Computed values

Within r2SCAN meta-GGA, zinc substituting for copper at the coincidence interface of Al-terminated θ-phase CuAl2(001) with TiN(001) (one solute per 0.72 nm² of interface, lattice-matched at 1:4 surface cells with a 0° twist, mismatch strain of 0.3% and 0.3% taken up by TiN) (remark: not checked against measurements; an idealized interface, with no sites tried inside the TiN) is found to have an energy change on moving the solute from a substitutional site in bulk CuAl2 to the most stable segregation site of 0.19 eV.
substitutional Ge on the Cu site at the coincidence-site-lattice interface between Al-terminated θ-CuAl2(001) and bilayer graphene (one solute atom per 1.08 nm², matched at 3:20 surface cells, rotated by 15°, graphene strained by 3.5% and -0.4%) was studied in r2SCAN+rVV10 (remark: not checked against measurements; an idealized interface, with no sites tried inside the graphene), where its energy change on moving the solute from a substitutional site in bulk CuAl2 to the most stable segregation site equals -0.40 eV.